RPBE on rescaled r2SCAN geometries predicts that cleavage through a sheet of In on Cu sites in the (111) plane of Cu (Fm-3m) (18.09 In per nm² or 1 per primitive cell of the plane, neutral cell, cut between atomic planes 2.06 Å apart) (remark: not checked against measurements) has a change in work of separation per In solute atom vs. the undoped crystal, without surface relaxation of -0.53 eV, a peak cohesive stress in unrelaxed cleavage, approximated by the stress at r2SCAN's peak-stress opening of 6.28 GPa and a relative change in peak traction compared with the pure crystal, estimated at the r2SCAN peak opening of -63.7 %.

r2SCAN+rVV10 predicts that a parallel bilayer of CdI2-type ZnBr2 on SnS2 sliding from AbC AbC to AbC BcA stacking (sites lettered from the bottom, anions in capitals, strained to a common lattice) (remark: not checked against measurements) has a sliding energy barrier from AbC AbC stacking of 13.67 meV per unit cell, an Eb per area for sliding from AbC AbC stacking order of 1.165 meV/Å² and an interlayer sliding barrier out of the AbC BcA stacking of 10.81 meV per unit cell.

DFT-r2SCAN predicts that Cl on Se's site next to O on Se's site in 2H-WSe2 (P63/mmc) (2H polytype, at the measured lattice, charge 0, Cs symmetry, local vibrational mode: the 3rd highest of 4) has a wave number within the harmonic approximation of 499 cm^-1, a harmonic vibrational frequency (72-site supercell, single k-point) of 492 cm^-1, a harmonic frequency ω with the defect oxygen atom labeled as ¹⁸O instead of ¹⁶O of 473 cm^-1 and a harmonic wavenumber with ³⁷Cl in place of ³⁵Cl at the defect's Cl of 499 cm^-1.

rev-vdW-DF2 predicts that the band of the symmetric N-H stretch of weakly hydrogen-bonded NH2 bonded to two Mo (one mode per cell) at the reacting site after the step NH3 → NH2* + H* (NH3 dissociates at a bond to H) on Mo(110) covered by half a monolayer of O in 3-fold hollow sites with (2×1) periodicity (1.1 nm² cell) (remark: not checked against measurements; the product may have lower forms) has an infrared intensity per cell for polarization perpendicular to the surface of 5.7 km/mol.

TASK predicts that Ga_i point defect near the interface of a-Al2O3 on a-InGaZn4O7 (4.7 Å into the amorphous Al2O3 from interface 1, bonded to 5 O at charge +3, bonded to 1 Al + 2 O at charge +1) (remark: one site in one model; not converged with the cell's size; the same calculation in HSE06 missed its lab check) has an effective U for charge state +2 of -0.90 eV.

r2SCAN+rVV10 predicts that the etch step (*Ge)GeCl3 → *GeCl + GeCl2(g) (GeCl2 leaving; once the site has reacted with 2 HCl) on Si0.5Ge0.5(100)-(2×1), with one Cl on each dimer atom (at the Ge that starts bonded to Cl at 2.15, Cl at 2.15, Cl at 2.16 and Ge at 2.49 Å, whose 2.15 Å bond breaks, whose 2.49 Å bond breaks, 1.22 nm² cell) (remark: this method missed its lab check on barriers; includes the strain of a crowded layer; may include the relief of strain in an etched pit; one random arrangement of the alloy) has a ΔE‡_rev (adsorbed products → TS) of 0.84 eV.

r2SCAN on PBEsol geometries predicts that structurally amorphous Ru30Si45O25 (melt-quenched) (remark: its elements have begun to separate, so it may depend on the cell's size; a learned potential made the glass) has a g(EF) of 0.25 states/(eV atom).

ωB97M-V/C-PCM//B3LYP-D4 with no outer waters predicts that the aqueous equilibrium [Ba(H2O)9]²⁺ + C2H4O7P2⁴⁻ ⇌ [Ba(C2H4O7P2)(H2O)4]²⁻ + 5 H2O (ligand, in any protonation state: 1-hydroxyethane-1,1-diphosphonate) (remark: the same calculation in ωB97M-V/SMD missed its lab check) has a decadic logarithm of the complexation constant at 25 °C of 25.8.

PBEsol ΔSCF on r2SCAN+rVV10 geometries predicts that a Si atom (in Cl3Si; bonded to 3 Cl, and to Zn of the surface) of the adsorbed product of the step Si2Cl6 → SiCl3* + SiCl3* (SiCl3 = trichlorosilyl) on pristine (10-10)-oriented slab of wurtzite-phase ZnO (coverage 0.75 per nm²) (remark: its lab check passed, but had no case like this; the product may have lower forms) has an EB(Si 2p3/2) (adsorbate-free surface E_vac = 0, calibrated to one experimental line) of 107.27 eV.

HSE06 on r2SCAN geometries gives an O atom (bonded to 2 Ga and 2 Zn at 1.85 to 2.25 Å) in non-crystalline Ga-Zn oxide of metal composition Ga:Zn = 1:2 (defect-free, quenched sample 6) (remark: such values missed their lab check; a learned potential made the glass) a nuclear quadrupole coupling constant C_Q of ¹⁷O of -2.71 MHz.

DFT-r2SCAN gives an O atom (bonded to 3 In and 1 Zn; 3.81 Å from the defect) at interstitial H (charge -1; as H on metal; nearest metals In at 1.9 Å, In at 2.0 Å, In at 2.6 Å, In at 3.2 Å and In at 3.5 Å) in non-crystalline In-Zn oxide of metal composition In:Zn = 1:1 (remark: not checked against measurements; a learned potential made the glass; usually not the lowest form at this charge; without the cell's charged background, about 0.2 eV higher per unit of positive charge; with the core hole its sign may differ) an O 1s BE shift (initial state only) vs. mean O BE of the defect-free film of 0.22 eV and a ΔEB(O 1s, initial state) with respect to the same site in the defect-free cell of -0.12 eV.

PBE0-D3(BJ)//ωB97X-D3(BJ) gives the gas-phase oxidative-addition pathway from Rh(CH2CHCH2)(CO)2 + SiHCl3 to RhH(CH2CHCH2)(SiCl3)(CO)2 (remark: the same calculation in ωB97M-V missed its lab check on transition metals' reaction enthalpies; a species has a lower, rearranged form) a ΔH_rxn at 298 K of -45.5 kJ/mol.

r2SCAN+rVV10 predicts that the band of the C-C stretch of CH bonded to two C and Hf (mixed with the bend of CH bonded to two C and Hf; 2 modes per cell) at the reacting site after the step O-H* + HfCp(NMe2)3 → O-Hf(C5H5)(NMe2)2* + HNMe2 on α-cristobalite SiO2(101) slab bearing 4.9 single silanols (≡Si-OH) per square nanometer of surface (1.6 nm² cell) (remark: the product may have lower forms) has a mean length of the bonds involved in the stretch of 1.416 Å and an axial component of the bond's Cartesian interatomic force constant of 29.0 eV/Å².

DFT-r2SCAN gives one boron atom introduced into the amorphous Ti35Al15N50 structure (in one cell, at the highest saddle of the easiest endless path, with nearby atoms N 1.36, Ti 2.14, Ti 2.21, Ti 2.40 Å away, without zero-point energy) (remark: not checked against measurements; the glass itself settled at a site, which makes this unsure; the glass itself settled at a saddle, which makes this unsure; a most stable site has a host atom moved to another place, and a lower one may have been missed; for H in metallic glasses such barriers are mostly above the measured ones; a learned potential made the glass) an activation energy for diffusion of 3.30 eV.

DFT-r2SCAN predicts that indium substituting for carbon in zirconium carbide (Fm-3m) (remark: not checked against measurements) has a dissolution energy of In with bulk In and diamond as reference states of 5.75 eV.

PBE0-D3(BJ) on r2SCAN+rVV10 geometries gives the reaction Ta-O + H2S → Ta-SH + H-O of one molecule with one Ta-O bond in Ta2O5 in non-crystalline form (at one 1.84 Å bond picked for a low transition state, with the attacked Ta bonded to 6 O, and the leaving O to 2 Ta at an angle of 141° to the bond) (remark: the same calculation in r2SCAN+rVV10 missed its lab check on reaction energies; a learned potential made the glass; other bonds change too; the search is unsure in glasses with a metal; the attacked bond doesn't fully break) an E(product) − E(empty glass) − E(free molecule) of 0.45 eV.